Calculated properties

- La2 Pb1 Pd2 in P4/mbm, No. 127: r²SCAN interband ε_2 at 0.5 eV 78, interband ε_2 at 0.75 eV 33, interband ε_2 at 1 eV 31, interband ε_2 at 1.25 eV 25, interband ε_2 at 1.5 eV 21, interband ε_2 at 2 eV 13
- Ba2Ag3InAl4 in P-4m2: r²SCAN interband ε_2 at 0.5 eV 82, interband ε_2 at 0.75 eV 43, interband ε_2 at 1 eV 27, interband ε_2 at 1.25 eV 20, interband ε_2 at 1.5 eV 21, interband ε_2 at 2 eV 15
- Ag1 Sn1 Sr2 in Fm3̄m, No. 225: r²SCAN interband ε_2 at 0.5 eV 22, interband ε_2 at 0.75 eV 20, interband ε_2 at 1 eV 8.0, interband ε_2 at 1.25 eV 8.9, interband ε_2 at 1.5 eV 13, interband ε_2 at 2 eV 13
- Au1 Ni1 Zn1 in Cm, No. 8: r²SCAN interband ε_2 at 3 eV 14, interband ε_2 at 5 eV 6.5